Crystal, Symmetry, System, Functional, Result
tetragonal Be2SeS, I-42d, temperature: 300, hybrid DFT (HSE06), "κL,c (300 K, BTE, HSE06) 65.07 W m⁻¹ K⁻¹"
tetragonal CsCuO, I4/mmm, temperature: 300, hybrid DFT (HSE06), "κL,c (300 K, BTE, HSE06) 0.91 W m⁻¹ K⁻¹"
orthorhombic Cs2CuTaSe4, Fddd, temperature: 300, hybrid DFT (HSE06), "κL,c (300 K, BTE, HSE06) 0.17 W m⁻¹ K⁻¹"
AlSiCN, P3m1, temperature: 300, hybrid DFT (HSE06), "κL,c (300 K, BTE, HSE06) 240.40 W m⁻¹ K⁻¹"
monoclinic CaScB3O7, P21, temperature: 300, hybrid DFT (HSE06), "κL,c (300 K, BTE, HSE06) 10.74 W m⁻¹ K⁻¹"
Cs3AlBi2, C2/m, temperature: 300, hybrid DFT (HSE06), "κL,c (300 K, BTE, HSE06) 0.15 W m⁻¹ K⁻¹"
cubic ThPtSn, F-43m, temperature: 300, hybrid DFT (HSE06), "κL,c (300 K, BTE, HSE06) 5.78 W m⁻¹ K⁻¹"
monoclinic dibarium titanate, -, temperature: 300, hybrid DFT (HSE06), "κL,c (300 K, BTE, HSE06) 0.96 W m⁻¹ K⁻¹"
rhombohedral Ba3Sc2S6, R-3c, temperature: 300, hybrid DFT (HSE06), "κL,c (300 K, BTE, HSE06) 3.10 W m⁻¹ K⁻¹"
hexagonal Ga3AlN4, P63mc, temperature: 300, hybrid DFT (HSE06), "κL,c (300 K, BTE, HSE06) 143.62 W m⁻¹ K⁻¹"
rhombohedral MgZnO2, R-3m, temperature: 300, hybrid DFT (HSE06), "κL,c (300 K, BTE, HSE06) 9.55 W m⁻¹ K⁻¹"
monoclinic Ca2Ge3O8, C2/m, temperature: 300, hybrid DFT (HSE06), "κL,c (300 K, BTE, HSE06) 9.92 W m⁻¹ K⁻¹"
Ba3LaLu2ScO9, R3, temperature: 300, hybrid DFT (HSE06), "κL,c (300 K, BTE, HSE06) 1.86 W m⁻¹ K⁻¹"
trigonal Mg12Se2S21, P3, temperature: 300, hybrid DFT (HSE06), "κL,c (300 K, BTE, HSE06) 1.61 W m⁻¹ K⁻¹"
orthorhombic AlTi2AsO8, C222, temperature: 300, hybrid DFT (HSE06), "κL,c (300 K, BTE, HSE06) 19.63 W m⁻¹ K⁻¹"
orthorhombic Te2O5 (tellurium pentoxide), P21212, temperature: 300, hybrid DFT (HSE06), "κL,c (300 K, BTE, HSE06) 5.40 W m⁻¹ K⁻¹"
Rb2Si2O5, C2/c, temperature: 300, hybrid DFT (HSE06), "κL,c (300 K, BTE, HSE06) 0.48 W m⁻¹ K⁻¹"
tetragonal SrCu2O2, I41/amd, temperature: 300, hybrid DFT (HSE06), "κL,c (300 K, BTE, HSE06) 2.55 W m⁻¹ K⁻¹"
tetragonal BeCoAlO4, P4122, temperature: 300, hybrid DFT (HSE06), "κL,c (300 K, BTE, HSE06) 46.80 W m⁻¹ K⁻¹"
CuAu-ordered GaAlN2, P-4m2, temperature: 300, hybrid DFT (HSE06), "κL,c (300 K, BTE, HSE06) 122.83 W m⁻¹ K⁻¹; ΔκL/κL from natural to isotopically pure composition (HSE06, 300 K) 6.6 %"
La4Ag3AuTe8, P1, temperature: 300, hybrid DFT (HSE06), "κL,c (300 K, BTE, HSE06) 0.39 W m⁻¹ K⁻¹"
orthorhombic Be7SiN6, Pmm2, temperature: 300, hybrid DFT (HSE06), "κL,c (300 K, BTE, HSE06) 40.13 W m⁻¹ K⁻¹"
orthorhombic Sr2ScGaO5, Ima2, temperature: 300, hybrid DFT (HSE06), "κL,c (300 K, BTE, HSE06) 3.00 W m⁻¹ K⁻¹"
hexagonal Y2O2S, P-3m1, temperature: 300, hybrid DFT (HSE06), "κL,c (300 K, BTE, HSE06) 11.61 W m⁻¹ K⁻¹"
cubic Mg6GeO8, Fm-3m, temperature: 300, hybrid DFT (HSE06), "κL,c (300 K, BTE, HSE06) 13.77 W m⁻¹ K⁻¹; ΔκL/κL from natural to isotopically pure composition (HSE06, 300 K) 2.6 %"
Ca2HfO4, Pbam, temperature: 300, hybrid DFT (HSE06), "κL,c (300 K, BTE, HSE06) 13.97 W m⁻¹ K⁻¹"
orthorhombic Cs3InSb2, Immm, temperature: 300, hybrid DFT (HSE06), "κL,c (300 K, BTE, HSE06) 0.27 W m⁻¹ K⁻¹"
chalcopyrite BeSiAs2, -, temperature: 300, hybrid DFT (HSE06), "κL,c (300 K, BTE, HSE06) 140.19 W m⁻¹ K⁻¹"
rhombohedral ScTa3S6, R32, temperature: 300, hybrid DFT (HSE06), "κL,c (300 K, BTE, HSE06) 12.18 W m⁻¹ K⁻¹"
trigonal GaAl3P4, P3m1, "temperature: 300, grain: 20", hybrid DFT (HSE06), "κL,c (300 K, BTE, HSE06) 38.31 W m⁻¹ K⁻¹"
rhombohedral KNaLiAs, R3m, temperature: 300, hybrid DFT (HSE06), "κL,c (300 K, BTE, HSE06) 0.75 W m⁻¹ K⁻¹"
cubic Ba6CeO8, Fm-3m, temperature: 300, hybrid DFT (HSE06), "κL,c (300 K, BTE, HSE06) 1.56 W m⁻¹ K⁻¹"